Crystal; Symmetry; Functional; Volume [Å³ per atom]
monoclinic ordered Mg₀.₂₅Zn₀.₇₅LaSn; No. 12; r2SCAN; 27.1